Computed values

r2SCAN+rVV10 run on T′-La2CuO4 (I4/mmm) finished: E_f = -2.93 eV/atom
GW (G0W0@HSE06) run on Li6NBr3 (No. 87) finished: calculated band gap = 4.61 eV
r2SCAN meta-GGA run on CsTaF6 (No. 148) finished: atomic volume = 18.2 Å^3/atom
r2SCAN meta-GGA run on RhCd (Pm-3m) finished: magnetization M = 0.00 Bohr magnetons per atom
r2SCAN meta-GGA run on KFe3O5 (No. 155) finished: ρ_calc = 4.58 g/cm^3, ΔE vs. competing phases = 16 meV atom⁻¹, cohesion energy = 4.95 eV/atom
DFT (PBE) run on Cs4PdSn4 (P42/nmc) finished: calculated smallest direct band-gap energy Eg,dir = 0.85 eV
r2SCAN+U+rVV10 run on AgFe2OCl5 (Cm) finished: E_f = -0.99 eV/atom
r2SCAN meta-GGA run on TlGaSe2 (I4/mcm) finished: E_f = -0.68 eV/atom
r2SCAN+U run on LiV2O4 (No. 76) finished: ρ_calc = 4.07 g/cm^3, ΔE vs. competing phases = 20 meV atom⁻¹
r2SCAN+rVV10 run on VSeI (No. 11) finished: magnetization M = 0.67 Bohr magnetons per atom
DFT (PBE) run on marcasite NaO2 finished: maximum local magnetic moment = 0.32 Bohr magnetons, net magnetization = 0.28 T, absolute value of the spin polarization at EF = 100 %, energy of the lowest non-ferromagnetic order relative to the ferromagnetic state = 12 meV per magnetic atom
HSE06 hybrid DFT run on AlCrO3 (R-3) finished: calculated smallest direct band-gap energy Eg,dir = 5.39 eV
r2SCAN+rVV10 run on Ca2TlN (Cmcm) finished: atomic volume = 21.8 Å^3/atom
vdW-DF-cx run on Bi2ScS4Br (C2/m) finished: magnetization M = 0.00 Bohr magnetons per atom
r2SCAN meta-GGA run on Eu2HF3 (No. 189) finished: atomic volume = 14.6 Å^3/atom
r2SCAN meta-GGA run on γ-TiCu finished: ρ_calc = 6.56 g/cm^3, ΔE vs. competing phases = -10 meV atom⁻¹, cohesion energy = 4.43 eV/atom, N(EF) = 0.58 per eV per atom; vs lab value: TiCu (amorphous): density 6.25 g/cm³